Computed values

niobium phosphide [I41md], (1 1 0) surface, 10.5 Å thick by PET-MAD-S 1.6 (machine-learned potential) → surface energy per unit area 2.21 J/m²
hcp Ni [P63/mmc], (0001) surface, 8.2 Å film by LDA → surface energy per unit area 2.40 J/m²; vs measured: Ni (Fm-3m): mean surface energy 2.28 J/m² (crystal-vapor)
Ge2BiSbTe5 [Cm], (0 1 0) surface, 9.1 Å thick by GGA-PBEsol (remark: doubtful: the cell's symmetry or starting geometry may have kept it from a lower structure) → surface energy per unit area 0.27 J/m²
Al2GaIn2As5 [R3m], (11-20) surface, 4.2 Å thick by PET-OMAD-S (machine-learned potential) → surface energy per unit area 0.54 J/m²
epsilon-InAu3, (1 0 0) surface, 9.6 Å thick by GGA-PBE → surface energy per unit area 0.63 J/m²
Ga2CO [P3m1], (11-20) surface, 6.7 Å film by PBE+D3(BJ) (remark: doubtful: it includes the strain energy of another functional's geometry) → surface energy per unit area 1.34 J/m²
zinc blende magnesium oxide, (1 1 0) surface, 9.8 Å thick by AM05 (remark: doubtful: it includes the strain energy of another functional's geometry) → surface energy per unit area 1.42 J/m²; vs measured: MgO (Fm-3m): mean surface energy 1 J/m² (298 K)
MoSiC2 [P63mc], (11-20) surface, 6.2 Å film by LDA (remark: doubtful: it includes the strain energy of another functional's geometry) → surface energy per unit area 2.18 J/m²
NiZnTe2 [P-3m1], (10-10) surface, 3.7 Å thick by GGA-PBE (remark: doubtful: it includes the strain energy of another functional's geometry) → surface energy per unit area 0.23 J/m²
pyrite-type NiS2 [Pa-3], (110) surface, 7.8 Å film by GGA-PBEsol → surface energy per unit area 0.72 J/m²
Al2GaAsSb2 [Imm2], (0 1 0) surface, 19.1 Å thick by GGA-PBE (remark: doubtful: it includes the strain energy of another functional's geometry) → surface energy per unit area 0.56 J/m²
L12 TiPd3 [Pm-3m], (111) surface, 8.9 Å film by GGA-PBE (remark: doubtful: it includes the strain energy of another functional's geometry) → surface energy per unit area 1.60 J/m²
ZB gallium arsenide, (1 1 0) surface, 16.3 Å thick by r2SCAN+D3(BJ)+SOC (remark: doubtful: it includes the strain energy of another functional's geometry) → surface energy per unit area 0.85 J/m²; vs measured: surface energy 0.76 J/m² (single crystal, (110) face, double cantilever beam)
NbTiSi4 [F222], (1 1 0) surface, 8.4 Å thick by rev-vdW-DF2 (remark: doubtful: it includes the strain energy of another functional's geometry) → surface energy per unit area 2.59 J/m²
PtPd3Ni2Si3 [Amm2], (010) surface, 15.8 Å film by r²SCAN → surface energy per unit area 1.98 J/m²
Al5As4Sb [I-4m2], (1 0 0) surface, 8.2 Å thick by MACE-MPA-0 (machine-learned potential) → surface energy per unit area 0.60 J/m²
cristobalite-type boron arsenate, (1 0 0) surface, 4.5 Å thick by PBE+D3 → surface energy per unit area 1.30 J/m²
Zn2BeS2Se [P3m1], (11-20) surface, 7.5 Å thick by GGA-PBEsol → surface energy per unit area 0.39 J/m²
rock salt lanthanum monosulfide, (0 0 1) surface, 5.8 Å thick by PBEsol+D3(BJ) → surface energy per unit area 1.06 J/m²
In5N2As3 [R3m], (11-20) surface, 7.9 Å film by r²SCAN (remark: doubtful: it includes the strain energy of another functional's geometry) → surface energy per unit area 0.33 J/m²
orthorhombic nickel germanide [Pnma], (1 0 0) surface, 7.9 Å thick by SevenNet-l3i5 (machine-learned potential) → surface energy per unit area 1.34 J/m²
hcp Hf [P63/mmc], (10-10) surface, 8.2 Å film by PET-OMat-S (machine-learned potential) → surface energy per unit area 1.95 J/m²
tantalum pentoxide [Cmmm], (0 1 0) surface, 13.1 Å thick by AM05 → surface energy per unit area 0.71 J/m²
MgCdSe2 [R3m], (11-20) surface, 10.8 Å film by PBE+D3(BJ) (remark: doubtful: it includes the strain energy of another functional's geometry) → surface energy per unit area 0.60 J/m²
c-boron nitride, (1 1 0) surface, 6.4 Å thick by revTPSS → surface energy per unit area 2.92 J/m²
ZnCd4Te5 [Imm2], (1 0 0) surface, 6.9 Å thick by r²SCAN (remark: doubtful: it includes the strain energy of another functional's geometry) → surface energy per unit area 0.29 J/m²
TiRuO4 [Cmmm], (0 1 0) surface, 6.7 Å thick by GGA-PBE → surface energy per unit area 0.47 J/m²
Zn3S2Se [Imm2], (0 1 0) surface, 17.3 Å thick by CHGNet 0.3.0 (machine-learned potential) → surface energy per unit area 0.35 J/m²
B2 RuZr [Pm-3m], (110) surface, 6.9 Å film by SevenNet-l3i5 (machine-learned potential) → surface energy per unit area 1.82 J/m²
Pb2O3 [Cmcm], (010) surface, 16.6 Å film by MACE-MPA-0 (machine-learned potential) → surface energy per unit area 0.28 J/m²
zinc blende gallium antimonide [F-43m], (1 1 0) surface, 12.8 Å thick by WC (remark: doubtful: it includes the strain energy of another functional's geometry) → surface energy per unit area 0.55 J/m²
ZnCd2S2Se [Imm2], (0 1 0) surface, 8.3 Å thick by PET-OMat-S (machine-learned potential) → surface energy per unit area 0.32 J/m²